Simulation summary

Crystal	Space group	Case	Theory	Remark	Result
TiN	Fm-3m	dissolved Os, rich limits set by the pure elements or spontaneous vacancies, ignoring other compounds	r2SCAN	this method missed its lab check	Ti-rich equilibrium activation enthalpy of diffusion via V_Ti, with its most stable site as the zero of energy 5.49 eV; equilibrium activation energy for diffusion by the N vacancy mechanism, relative to its most stable site (Ti-rich limit) 4.02 eV; equilibrium activation energy for diffusion by the Ti vacancy mechanism, relative to its most stable site (N-rich limit) 3.28 eV; N-rich equilibrium activation enthalpy of diffusion via V_N, with its most stable site as the zero of energy 10.66 eV
Ti2N	P42/mnm	dissolved Y, rich limits set by the pure elements or spontaneous vacancies, ignoring other compounds	optB86b-vdW on r2SCAN geometries	the same calculation in r2SCAN missed its lab check	Ti-rich equilibrium activation enthalpy of diffusion via V_Ti, with its most stable site as the zero of energy 5.91 eV; equilibrium activation energy for diffusion by the Ti vacancy mechanism, relative to its most stable site (N-rich limit) 3.74 eV
titanium monosilicide	Pnma	silver impurity atoms dissolved, chemical-potential range limited by precipitation of the pure elements or by vacancies forming spontaneously, without other compounds as competing phases	PBEsol on r2SCAN geometries	the same calculation in r2SCAN missed its lab check	Ti-rich equilibrium activation enthalpy of diffusion via V_Ti, with its most stable site as the zero of energy 8.84 eV; equilibrium activation energy for diffusion by the Ti vacancy mechanism, relative to its most stable site (Si-rich limit) 4.63 eV
RuTi	Pm-3m	dissolved Sb, rich limits set by the pure elements or spontaneous vacancies, ignoring other compounds	RPBE on r2SCAN geometries	the same calculation in r2SCAN missed its lab check	equilibrium activation energy for diffusion by the Ti vacancy mechanism, relative to its most stable site (Ru-rich limit) 4.18 eV; Ti-rich equilibrium activation enthalpy of diffusion via V_Ti, with its most stable site as the zero of energy 6.10 eV
pentatitanium trisilicide	P6_3/mcm	chromium impurity atoms dissolved, chemical-potential range limited by precipitation of the pure elements or by vacancies forming spontaneously, without other compounds as competing phases	RPBE on r2SCAN geometries	the same calculation in r2SCAN missed its lab check	Ti-rich equilibrium activation enthalpy of diffusion via V_Ti, with its most stable site as the zero of energy 5.52 eV; equilibrium activation energy for diffusion by the Ti vacancy mechanism, relative to its most stable site (Si-rich limit) 4.32 eV